Computed values

Calculations on orthorhombic LiBa4Bi3O11 (space group Amm2, #38) with r²SCAN+rVV10 yield a formation energy from the elements of -2.1 eV/atom.

With r²SCAN+rVV10, we obtain for Y3Ni3Sb4 (space group I-43d) a formation energy from the elements of -0.9 eV/atom.

With r2SCAN, we obtain for orthorhombic Pr3Ni4Ge4 (space group Immm, #71) a formation energy from the elements of -0.7 eV/atom.

With r²SCAN+rVV10, we obtain for monoclinic Na2HgS2 (space group P2_1/c, #14) a formation energy from the elements of -0.9 eV/atom.

With r²SCAN+rVV10, we obtain for monoclinic Ta3MoS8 (space group Cm, #8) a formation energy from the elements of -1.1 eV/atom.

Calculations on Ca4Al2Si2O11 (space group C2/c) with r²SCAN+rVV10 yield a formation energy from the elements of -3.3 eV/atom.

Calculations on trigonal PbIr2O6 (space group P-31m, #162) with r2SCAN yield a formation energy from the elements of -0.9 eV/atom.

Calculations on monoclinic SrIn2O4 (space group P2_1/c, #14) with r2SCAN yield a formation energy from the elements of -2.1 eV/atom.